Calculations on the coincidence interface of Al-terminated θ-CuAl2(001) with TiN(001) (matched at 1:4 surface cells, rotated by 0°, TiN strained by 0.3% and 0.3%) with r2SCAN (remark: an idealized interface) yield a shortest Al–N interatomic distance across the interface of 1.96 Å, a shortest Al–Ti interatomic distance across the interface of 2.92 Å, a shortest Cu–N interatomic distance across the interface of 3.82 Å and a shortest Cu–Ti interatomic distance across the interface of 3.28 Å.